Simulation summary

1. atomic Cl adsorbed on 4H-SiC(0001), with one H on each top Si atom, at an adsorbate coverage of 1.02 per square nanometre: ωB97M-V//r2SCAN+rVV10 (remark: not checked against measurements; at best metastable, as a reacted form is lower in r2SCAN+rVV10; a bond of the surface opens) adsorption energy (negative if bound) 0.38 eV, E(adsorbate/surface) − E(surface) − ½E(Cl2) 1.63 eV
2. Be–Cl bond in gas-phase BeCl: PBE0-D3(BJ)//ωB97X-D3(BJ) (remark: not checked against measurements) dissociation energy at 0 K 4.15 eV
3. H2 on unpassivated, bare Cu(111), intact molecule, surface coverage 1.14 nm^-2: vdW-DF2 (remark: the same calculation in r2SCAN+rVV10 missed its lab check; at best metastable, as a reacted form is lower in r2SCAN+rVV10) adsorption energy (negative if bound) -0.05 eV
4. Cl2 adsorption on hydroxylated hexagonal La2O3(0001), OH coverage 10.0 nm⁻², intact molecule, surface coverage 0.83 nm^-2: HSE06-D3//r2SCAN+rVV10 (remark: not checked against measurements; one of several forms of this termination; the surface is metastable, as it has a lower form; at best metastable, as a reacted form is lower in r2SCAN+rVV10; a bond of the surface opens) adsorption energy (negative if bound) -0.75 eV
5. the gas-phase dissociative electron attachment e⁻ + SiCl(NH3) → SiCl⁻ + NH3: r2SCAN-D4//ωB97X-D3(BJ) (remark: not checked against measurements) thermodynamic energy threshold E_thr at 0 K -0.41 eV
6. adsorbed NF3 on the hydroxylated (-111) surface of monoclinic ZrO2, with 4.5 bridging OH groups per nm², intact molecule, surface coverage 0.75 nm^-2: r2SCAN+rVV10 (remark: at best metastable, as a reacted form is lower in r2SCAN+rVV10) Bader net charge on the adsorbed molecule or its fragments -0.02 e, vacuum level shift ΔE_vac due to adsorption -0.06 eV
7. splitting of RuCl2(CO)2* into RuCl2(CO)* and CO* on the (0001) face of ruthenium with preadsorbed iodine at 4.9 × 10¹⁴ cm⁻², lateral cell area: 1.02 nm²: r2SCAN+rVV10//rev-vdW-DF2 (remark: the same calculation in rev-vdW-DF2 missed its lab check on clean surfaces' barriers; the barrier may be too low, as DFT didn't follow the whole path) barrier height from the adsorbed reactant to the transition state 0.75 eV, transition-state energy relative to the separately adsorbed products 2.02 eV
8. 5-layer stack of WSe2 in AbA BcB AbA BcB CaC stacking, registry given bottom first, anions in caps: rev-vdW-DF2 (remark: not checked against measurements) interlayer distance between the facing atomic planes of layers 1 and 2 from the bottom 3.184 Å, interlayer distance between the facing atomic planes of layers 2 and 3 from the bottom 3.186 Å, interlayer distance between the facing atomic planes of layers 3 and 4 from the bottom 3.186 Å, interlayer distance between the facing atomic planes of layers 4 and 5 from the bottom 3.185 Å
9. the reaction cyclo[CH2CH2CH2CH2CH]* → cyclo[CH2CH2CH2CHCH]* + H* on Al/Ir-terminated IrAl(110): RPBE//rev-vdW-DF2 (remark: not checked against measurements) reaction energy with each species adsorbed separately -0.45 eV
10. amorphous SiO2 (low density), reaction Si-O + H2O → Si-OH + H-O of one molecule with one Si-O bond, site selected as typical, Si–O distance 1.63 Å, first shell of 4 O for the attacked Si and 2 Si for the leaving O, Si–O–Si = 136°: rev-vdW-DF2 on r2SCAN+rVV10 geometries (remark: not checked against measurements; the glass is a bond-switching model) pre-reactive complex energy relative to the separated reactants (free molecule and empty glass) -0.02 eV
11. gaseous Ni(EtCp)H, name: (ethylcyclopentadienyl)hydridonickel: ωB97M-V//ωB97X-D3(BJ) (remark: not checked against measurements) adiabatic ionisation potential (AIP) 7.59 eV, anion vertical electron detachment energy (VEDE) 1.57 eV
12. one Pt atom on free-standing monolayer GaSe with one Se vacancy in the upper face: RPBE on r2SCAN+rVV10 geometries (remark: not checked against measurements; the path crosses beside the opening; a trap on the path costs more to leave; from below, a trap on the path costs more to leave) Eb(top→bottom) through the sheet, referenced to the landing site 2.87 eV, Eb(bottom→top) through the sheet, referenced to the landing site 0.29 eV
13. the reaction Si3H8* + Cl* → SiH3SiH2SiH2* + HCl* on Si-terminated tetragonal MoSi2(112): RPBE//rev-vdW-DF2 (remark: not checked against measurements) reaction energy with each species adsorbed separately 0.60 eV
14. Mo (110), bare, reaction Ru(EtCp)2 → C14H17Ru* + H* (by C-H scission; Ru(EtCp)2 = bis(ethylcyclopentadienyl)ruthenium) at a full inhibitor layer of (dimethylamino)trimethylsilane (bound by SiMe3(NMe2) → SiC5H14N* + ½ H2; 2.0 per nm²), less one molecule per cell,, slab cell with a surface area of 1.54 nm²: r2SCAN+rVV10 (remark: not checked against measurements; an unconfirmed saddle) ETS relative to the separated reactants -2.40 eV, activation barrier from the adsorbed state 0.28 eV, TS energy on the inhibited surface relative to that on the uninhibited surface, each at its best site 0.69 eV
15. first intermediate in the aqueous cleavage of the Si-Ge bond of Si(SiH3)2(OH)-GeH3 (a cluster model of SiGe) by F⁻, 3 further explicit waters, etchant at 1 mol/L, associative path; at this point: adduct: ωB97M-V/SMD//B3LYP-D4 bond order (Wiberg) of the Si–Ge linkage to the departing fragment 0.70, IAO net charge q(Si) of the central atom 0.83 e, partial charge on the leaving germanium from intrinsic atomic orbital analysis -0.03 e, WBI(Si–F, new bond) 0.38
16. amorphous HfO2 surface with an OH density of 6.7 nm⁻², reaction [C5H7O2]* + Hf(MeCp)2Me(OMe) → Me* + [C5H7O2]Hf(MeCp)2(OMe)* (Hf(MeCp)2Me(OMe) = methoxo(methyl)bis(methylcyclopentadienyl)hafnium) at a full inhibitor layer of acetylacetone (enol) (bound by Hacac + OH* → C5H7O2* + H2O; 3.3 per nm²), less one molecule per cell,, slab cell with a surface area of 1.19 nm²: HSE06-D3(BJ)//r2SCAN+rVV10 (remark: not checked against measurements; a product has no bond to the surface, and might desorb; one patch of a glass that a learned potential made) final-state energy with products adsorbed, relative to reactants at infinite separation 0.24 eV
17. corundum (aluminum(III) oxide), complex of carbon incorporated on the aluminum sublattice and an oxygen self-interstitial, charge 0, spin 1/2, about C1 symmetry, nucleus: Al with 6 O at 1.82 to 2.05 Å, 1.82 Å from the atom with the most spin: PBEsol on HSE06 geometries (remark: this charge is never the stable one; the isotropic part lacks core polarization) isotropic hyperfine parameter a for ²⁷Al -12.5 MHz, axial part b of the aluminum-27 hyperfine interaction (A∥ = A_iso + 2b) 0.87 MHz
18. a-InZnO (In:Zn = 1:3), Zn atom (neighbours O at 1.97, 1.99 and 2.03 Å; H at 1.59 Å; nearest metal Zn at 2.75 Å; 1.59 Å from the defect) at an O vacancy holding one H (charge -1; as H on metal; the missing O was bonded to 1 In and 3 Zn; nearest metals Zn at 1.5 Å, Zn at 1.7 Å, Zn at 1.8 Å, Zn at 2.6 Å and Zn at 2.9 Å): LAK ΔSCF on r2SCAN geometries (remark: not checked against measurements; a learned potential made the glass; metals trap two of the electrons, and in HSE06 such forms are almost never as stable as charge +1; without the cell's charged background, about 0.2 eV higher per unit of positive charge) Zn 2p core-level shift (CLS) from the mean Zn binding energy in the pristine film -0.12 eV
19. bare, unpassivated (110) GaAs, O atom (in O2; bonded to O, and to As of the surface) of reacted O3 (split into O2 (on As and Ga) and O (on Ga)), surface concentration Γ = 0.74 nm⁻²: HSE06 ΔSCF on r2SCAN+rVV10 geometries (remark: not checked against measurements; other products may be lower; less sure, as electrons probably drifted into a level that the hole pulls down) ΔEB(O 1s) relative to O-bound O in O3 gas -4.94 eV
20. otherwise H-saturated Si(110) surface, band of the symmetric Si-H stretch of SiH2 bonded to Cl and Si (one mode per cell) at the reacting site after the step SiH2Cl2(g) → SiH2Cl* + Cl* (at two bonded surface atoms (bare Si and bare Si)), A_cell = 1.3 nm²: rev-vdW-DF2 (remark: not checked against measurements; the product may have lower forms) IIR per cell (E ⊥ surface) 1.4 km/mol
21. gas-phase reaction Al(CH3CH(CH2)CH3)2F → AlH(CH3CH(CH2)CH3)F + CH3C(CH2)CH3: ωB97M(2)//PBE0-D3(BJ) (remark: the same calculation in ωB97M-V missed its lab check on main-group barriers) activation enthalpy at 298 K (one step) 121.4 kJ mol⁻¹
22. tetragonal P42/nmc phase of HfO2 with La (3.12% of cation sites) and Sc (3.12% of cation sites), charge-balanced by vacancies on 1.56% of the O sublattice, no applied stress, one SQS realization with cell contents Hf30LaScO63: r2SCAN+rVV10 (remark: the tetragonal cell is distorted, and is tetragonal only on average) volume/cation 33.30 Å3
23. reaction AlCpI* → AlI* + (Cp)* on Al/Rh-terminated RhAl(110): rev-vdW-DF2 (remark: this method puts whole depositions too far uphill) reaction energy with each species adsorbed separately 0.07 eV
24. fourth intermediate in the aqueous cleavage of the Si-N bond of SiF3-NHSiH3 (a cluster model of silicon nitride) by water (helped by H2PO4⁻), 3 further explicit waters, etchant at 1 mol/L, associative path; at this point: adduct: B3LYP-D4/C-PCM Si–N_LG distance (LG: leaving group) 1.981 Å